Simulation summary

r²SCAN gives Ba2MgO2Cl2 (#139) a volume of 20 Å³ per atom. r2SCAN+U+rVV10 gives Na2Cu(SO4)2 (#12) a volume of 13 Å³ per atom. r2SCAN+U gives the (011) Ba2Pt2O5 surface (#11) (on: cation) an adsorption energy of CO on a metal or metalloid ion of -2.09 eV, an adsorption energy of H2O on a metal or metalloid ion of -1.01 eV and an adsorption energy of CO on a metal or metalloid ion less that of H2O of -1.08 eV. r²SCAN predicts that NbCoGa5 (#123) has a net moment of 0.0 μB per atom. r²SCAN predicts that the (0001) RbGd2H2S2 surface (#166) has a surface energy of 0.5 J/m². r2SCAN+rVV10 gives Ca4N2Cl (#166) a mean surface energy of the equilibrium shape of 0.69 J/m², a flatness of the equilibrium shape of 1.29, an elongation of the equilibrium shape of 1 and a formation energy of a 5 nm particle of -1.354 eV per atom. a fit to the RPA's screening (on r2SCAN's bands) gives Ru2ZrSi (#225) an inverse range of the screening of 1.54 Å⁻¹. r²SCAN gives BaPrAlTiO6 (#99) a bulk modulus of 191 GPa. r²SCAN gives AgAl2O4 (P2/m) a density of 4.81 g/cm³ and a cohesive energy of 5.39 eV/atom. r²SCAN gives ordered Ta0.5Nb1.5In5 (#38) a volume of 22 Å³ per atom. r²SCAN gives LuMnP (#62) a volume of 17 Å³ per atom. HSE06 predicts that Ca4GdCdTh3Br23 (Pm) has a calculated band gap of 2.8 eV.